Computed values

Within DFT (PBEsol), CoCuAl2 (space group P4/mmm, tetragonal) (on the lattice of TiCuAl2) is found to have a Drude plasma energy ħω_p along the c axis of 6.369 eV, a bulk resistivity × MFP, directional mean of 9.448 10⁻¹⁶ Ω m² and a c-axis resistivity–mean free path product of 7.331 10⁻¹⁶ Ω m². Within r2SCAN meta-GGA, Hf2NbRu2Cu (space group P4mm, tetragonal) (remark: doubtful) is found to have a Drude plasma energy ħω_p along the c axis of 2.218 eV and a c-axis resistivity–mean free path product of 55.44 10⁻¹⁶ Ω m². BaSrCuGa (space group R3m, rhombohedral) was studied in r2SCAN meta-GGA (remark: doubtful), where its Drude plasma energy ħω_p along the c axis equals 0.902 eV and its c-axis resistivity–mean free path product equals 101.4 10⁻¹⁶ Ω m². AlB2-type TiB2 was studied in optB88-vdW (remark: doubtful), where its Drude plasma energy ħω_p along the c axis equals 3.362 eV. Within r2SCAN meta-GGA, Zn2CdAl2 (space group I4/mmm, tetragonal) (remark: doubtful) is found to have a Drude plasma energy ħω_p along the c axis of 6.237 eV. Within DFT (PBEsol), SrAu2Cd (space group R-3m) (on the lattice of SrAu2In) (remark: doubtful) is found to have a Drude plasma energy ħω_p along the c axis of 3.778 eV and a c-axis resistivity–mean free path product of 28.04 10⁻¹⁶ Ω m². Within SOGGA, PtAuAg2 (space group P-6m2, hexagonal) (remark: doubtful) is found to have a Drude plasma energy ħω_p along the c axis of 6.131 eV. SrLiO2 (space group P4/mmm) was studied in AM05 (remark: doubtful), where its Drude plasma energy ħω_p along the c axis equals 0.705 eV and its c-axis resistivity–mean free path product equals 130.2 10⁻¹⁶ Ω m². tetragonal SrCuO2 was studied in r2SCAN meta-GGA (remark: doubtful), where its Drude plasma energy ħω_p along the c axis equals 0.393 eV. Al2Y (space group I4/mmm, tetragonal) was studied in r2SCAN meta-GGA (remark: doubtful), where its Drude plasma energy ħω_p along the c axis equals 3.909 eV and its c-axis resistivity–mean free path product equals 19.39 10⁻¹⁶ Ω m². Within r2SCAN meta-GGA, Ti3Al (space group I4/mmm, tetragonal) (remark: doubtful) is found to have a Drude plasma energy ħω_p along the c axis of 2.235 eV and a c-axis resistivity–mean free path product of 27.58 10⁻¹⁶ Ω m². Within r2SCAN meta-GGA, Ba3Ca (space group P4/mmm) is found to have a Drude plasma energy ħω_p along the c axis of 1.897 eV, a ρλ perpendicular to the c-axis of 32.80 10⁻¹⁶ Ω m² and a c-axis resistivity–mean free path product of 34.42 10⁻¹⁶ Ω m². Within DFT (PBEsol), Ti2ZnSi (space group P4/mmm, tetragonal) (remark: doubtful) is found to have a Drude plasma energy ħω_p along the c axis of 2.918 eV and a c-axis resistivity–mean free path product of 28.22 10⁻¹⁶ Ω m². Within r2SCAN meta-GGA, Y2TiNbSi2 (space group P-4m2, tetragonal) (remark: doubtful: the cells may be in different spin or electronic states, so their differences needn't come from the stated change) is found to have a Drude plasma energy ħω_p along the c axis of 1.672 eV. ScSb (space group P63/mmc, hexagonal) was studied in DFT (PBEsol) (remark: doubtful), where its Drude plasma energy ħω_p along the c axis equals 2.280 eV. SrAgCuZn (space group R3m, rhombohedral) was studied in DFT (PBEsol) (remark: doubtful), where its Drude plasma energy ħω_p along the c axis equals 3.786 eV and its c-axis resistivity–mean free path product equals 23.00 10⁻¹⁶ Ω m².